Compound	Space group	System	Method	Remark	Result
WRh8	I4/mmm	(110) surface, 11.4 Å film	PBEsol	-	density of electronic states g(E) within roughly 0.2 eV on either side of the Fermi level 1.200 states/eV per atom
V2MnPd8	-	(100) film, about 13 Å thick (on the ordered crystal's own axes)	PBEsol	doubtful	density of electronic states g(E) within roughly 0.2 eV on either side of the Fermi level 0.965 states/eV per atom; electron spin polarization in an energy window around E<sub>F</sub> 13.96 %; maximum site-projected spin moment 3.896 μB
intermetallic MgIrZn<sub>2</sub> (1 0 0)	I4/mmm	3.8 Å thin film	HISS+SOC	doubtful	density of electronic states g(E) within roughly 0.2 eV on either side of the Fermi level 0.470 states/eV per atom
intermetallic RhCoCuAl<sub>3</sub> (0 1 0)	Amm2	4.1 Å thin film	LDA	-	density of electronic states g(E) within roughly 0.2 eV on either side of the Fermi level 0.615 states/eV per atom